formula & system & method & remark & charge state stable throughout the band gap of amorphous InGaZnO4 [e] \\
\hline
an O vacancy with added Cl near the interface of amorphous SiO2 on amorphous InGaZnO4 (model 2) & 5.7 Å into the amorphous SiO2 from interface 1 & DFT-HSE06 & one site in one model; shallow levels aren't counted & 1 \\
O vacancy with added H near the amorphous Al2O3/amorphous InGaZnO4 interface & distance from interface 1 into the amorphous InGaZnO4: 6.4 Å & DFT-HSE06 & one site in one model; shallow levels aren't counted; the passivant doesn't stay bonded at the defect; includes a wider rearrangement of the stack & 3 \\